DFT results

Q: What does PBE+D3 give for a Sb_Se center (site 1 of 3) in GaIn3SSe3 in #156 (on 1 of 12 sublattice sites) (remark: doubtful)?
A: The total spin moment ms of the cell is 0.334 μB and the maximum site-projected spin moment is 0.166 μB.

Task: estimate the DFT-PBEsol result for a neutral V_In center in Al2GaInO6 in #146 (supercell of 40 atoms).
Answer: average outward movement of the atoms coordinating the defect site 0.105 Å and max. displacement of host atoms 0.210 Å

Task: estimate the DFT-PBE result for a neutral Na_i center in thenardite (sodium sulfate) (42-atom supercell, referenced to the pure elements) (remark: doubtful: it includes the strain energy of another functional's geometry).
Answer: defect formation energy 3.45 eV

Q: What does DFT-r2SCAN give for C14 Mn2Ta(10-10) surface (8.2 Å thick film) (remark: doubtful)?
A: The work function is 4.33 eV.

Task: estimate the DFT-PBE result for Ge2PdPt(100) surface in #31 (3.7 Å thick film).
Answer: average distance from each atom to its closest neighbor 2.549 Å, distance between the top and bottom atomic planes of the slab 2.795 Å and smallest interatomic separation 2.549 Å

Q: What does PBE+D3(BJ) give for a neutral V_O center (site 1 of 3) in Ge3O8Pb in #71 (24-atom supercell, referenced to the pure elements) (remark: doubtful: it includes the strain energy of another functional's geometry)?
A: The defect formation energy is 1.86 eV.

Q: What does DFT-PBEsol give for a neutral V_Al center in AlB2N4Sc in #6 (supercell of 32 atoms)?
A: The total spin moment ms of the cell is 1.024 μB and the maximum site-projected spin moment is 0.197 μB.

Q: What does DFT-PBE give for GeSc2Se2Te2(100) surface in #44 (5.7 Å thick film)?
A: The ionization potential is 4.80 eV.